Calculated properties

At the r²SCAN+D3(BJ)-ATM+SOC level, the (110) surface of BiAsSe (Pnma) (5.2 Å film) (remark: doubtful: it includes the strain energy of another functional's geometry) shows a surface energy γ of 0.37 J m-2. According to DFT-r2SCAN, a (010)-oriented In5N2AsSb2 surface (Cm, no. 8) (6.0 Å film) has a surface energy γ of 0.52 J m-2. According to SevenNet-l3i5 (machine-learned potential), a (110)-oriented Ta4WCr surface (P4/mmm, no. 123) (4.5 Å film) has a surface energy γ of 2.12 J m-2. According to DFT-PBEsol, a (001)-oriented Ti4Ir3 surface (P-1, no. 2) (11.7 Å film) has a surface energy γ of 2.21 J m-2. At the PET-OMat-S (machine-learned potential) level, a (11-20)-oriented Rb2LiRhH6 surface (P-3m1, no. 164) (11.8 Å film) shows a surface energy γ of 0.29 J m-2. At the optB88-vdW level, a (100)-oriented BaMgAl2Si surface (Imm2, no. 44) (9.0 Å film) (remark: doubtful: it includes the strain energy of another functional's geometry) shows a surface energy γ of 0.76 J m-2. According to MACE-MPA-0 (machine-learned potential), a (010)-oriented V3B4 surface (Immm, no. 71) (4.5 Å film) has a surface energy γ of 3.84 J m-2. According to DFT-PBEsol, a (100)-oriented KLiS surface (P4/nmm, no. 129) (17.1 Å film) has a surface energy γ of 0.47 J m-2. At the DFT-r2SCAN level, a (10-10)-oriented ZrRhGa surface (P-62m, no. 189) (18.7 Å film) shows a surface energy γ of 2.09 J m-2. At the DFT-PBEsol level, a (100)-oriented SrAu2SnS4 surface (I222, no. 23) (6.5 Å film) shows a surface energy γ of 0.36 J m-2. According to DFT (LDA), a (110)-oriented V2Ni3 surface (Cmcm, no. 63) (8.3 Å film) (remark: doubtful: it includes the strain energy of another functional's geometry) has a surface energy γ of 3.16 J m-2. At the DFT-PBEsol level, a (100)-oriented UVC2 surface (Pnma, no. 62) (8.3 Å film) shows a surface energy γ of 3.53 J m-2. At the MS-B86bl level, a (110)-oriented HfZrTi2N4 surface (P4mm, no. 99) (8.8 Å film) (remark: doubtful: it includes the strain energy of another functional's geometry) shows a surface energy γ of 1.29 J m-2. At the DFT-PBEsol level, a (11-20)-oriented KLi2LuSb2 surface (P-3m1, no. 164) (9.2 Å film) shows a surface energy γ of 0.51 J m-2. According to DFT-HSE06, the (10-10) surface of Zr2Ni4GaSb (P-3m1) (3.6 Å film) (remark: doubtful: it includes the strain energy of another functional's geometry) has a surface energy γ of 2.34 J m-2. At the DFT-HSE06 level, a (11-20)-oriented Mg2Ti4CN surface (P-3m1, no. 164) (4.6 Å film) (remark: doubtful: it includes the strain energy of another functional's geometry) shows a surface energy γ of 2.07 J m-2. According to DFT (LDA), a (001)-oriented ZrPdSb surface (Pnma, no. 62) (15.8 Å film) (remark: doubtful: it includes the strain energy of another functional's geometry) has a surface energy γ of 1.76 J m-2. According to DFT-HSE06, the (110) surface of Mg3Sc4Ru (P4/mmm) (4.5 Å film) (remark: doubtful: it includes the strain energy of another functional's geometry) has a surface energy γ of 1.22 J m-2. According to BEEF-vdW, the (11-20) surface of SrCaSi4 (P-3m1) (5.9 Å film) (remark: doubtful: it includes the strain energy of another functional's geometry) has a surface energy γ of 0.77 J m-2. At the PET-OMat-S (machine-learned potential) level, the (100) surface of Sc4TiN4 (I4/m) (10.4 Å film) shows a surface energy γ of 1.70 J m-2. According to DFT-r2SCAN, a (100)-oriented In2Ga2BAs5 surface (I-4m2, no. 119) (5.9 Å film) has a surface energy γ of 0.65 J m-2. According to DFT-PBEsol, a (100)-oriented ordered Cd0.6Hg0.4Te surface (Imm2, no. 44) (9.2 Å film) has a surface energy γ of 0.23 J m-2. At the DFT-HSE06 level, the (101) surface of Zr4CuAs (P4/mcc) (4.1 Å film) (remark: doubtful: it includes the strain energy of another functional's geometry) shows a surface energy γ of 1.64 J m-2. At the LAK level, the (010) surface of CoPTe (Pca21) (17.4 Å film) (remark: doubtful: it includes the strain energy of another functional's geometry) shows a surface energy γ of 0.39 J m-2.